Calculated properties

1. YTlS₂ (112̄0) surface (space group #166), 5.9 Å film: r2SCAN ionization energy 4.40 eV
2. Ge₂SiN₄ (space group #6), neutral missing N atom (site 6 of 8), 28-atom cell, from the pure elements: PBEsol defect formation energy 2.62 eV
3. rutile HfO₂ (001) surface, 8.0 Å film: PBE electron affinity 1.88 eV; vs experiment: HfO2 (phase not stated): electron affinity 2.7 eV
4. ordered PtGe₀.₅Si₀.₅ (space group #26), substitutional As impurity at the Ge site, 1 in 8: r2SCAN (remark: doubtful: it includes the strain energy of another functional's geometry) substitution energy 0.77 eV
5. HfTiN2 (space group P-6m2): PET-MAD-S 1.6 (machine-learned potential) (remark: without LO-TO splitting) top optical phonon 682 cm-1
6. pyrite-type MgTe2 (space group Pa-3), (111) surface, 12.3 Å film: HSE06 calculated smallest direct gap 1.391 eV
7. L10 ZnNi (110) surface, 7.7 Å film: SevenNet-l3i5 (machine-learned potential) surface energy 1.44 J/m2
8. BiAg₂NaTe₄ (space group #42): PBEsol volume 35.0 Å³/atom